Task: estimate the DFT-PBEsol result for a Be-on-Mg substitution in orthorhombic magnesium tetraboride (MgB4) (#62) (1 out of 8).
Answer: substitution energy 1.53 eV

Task: estimate the optB88-vdW result for a neutral Zr-on-Bi antisite in HfZrBi (I4mm) (27-atom cell, from the pure elements) (remark: doubtful: it includes the strain energy of another functional's geometry).
Answer: defect formation enthalpy ΔHf 1.14 eV

Q: What does hybrid DFT (HSE06) give for neutral Te on the Pd site (site 4 of 4) in tetragonal Pd9Ni2Te (#123) (supercell size: 24 atoms)?
A: The largest atomic spin magnetic moment is 1.562 μ_B.

Task: estimate the hybrid DFT (HSE06) result for monoclinic Li8Ba2BiSb3 (#6) (remark: doubtful: it includes the strain energy of another functional's geometry).
Answer: enthalpy of mixing ΔH_mix from the R-3m end members Li4BaBi2 and Li4BaSb2 0.787 meV/atom

Task: estimate the hybrid DFT (HSE06) result for a Zn-on-Sn substitution in hexagonal Ti2Sn (#194) (1 out of 12) (remark: doubtful).
Answer: substitution energy 0.78 eV

Q: What does r2SCAN+rVV10 give for a P-on-Se substitution (site 1 of 3) in monoclinic PdSe6Cl2 (#14) (1 out of 24)?
A: The a is 4.262 Å, the lattice parameter b is 8.489 Å, the c lattice constant is 13.00 Å, the average nearest-neighbor distance at the 2-coordinate dopant site is 2.275 Å and the per-atom volume change ΔV/V0 is -0.465 %.

Q: What does hybrid DFT (HSE06) give for a Na-on-Si substitution (site 3 of 5) in trigonal carborundum (SiC) (#156) (1 out of 35)?
A: The calculated largest energy gap near the Fermi level is 1.174 eV, the calculated energy separation between the highest filled and lowest empty states is 1.174 eV, the total spin moment per cell is 3 μ_B and the largest atomic spin magnetic moment is 0.398 μ_B.
In experiments on undoped SiC (hexagonal, P63mc), the band gap is 2.86 eV (single crystal).

Task: estimate the DFT-PBEsol result for the (100) surface of Pd5Au (C2/m) (6.8 Å film).
Answer: E_vac − EF 5.45 eV